Calculated properties

We ran r2SCAN with HSE06 band edges on Sr(i) in Sr2SnO4 (strontium tin oxide) (space group Cmce, no. 64) (optimal growth conditions for forming the defect) (remark: further charges may be stable) and found that its formation energy with Fermi level in mid gap is 2.00 eV.

We ran r2SCAN+rVV10 with HSE06 band edges on Te vacancy in Ba4In2Te2Se5 (space group P4/mbm) (in the growth that favours it most) (remark: further charges may be stable) and found that its formation energy with Fermi level in mid gap is 1.17 eV.